1. Ir<sub>2</sub>CoAl<sub>3</sub> (C2/m): DFT (PBEsol) net magnetization 0.02 μ_B/atom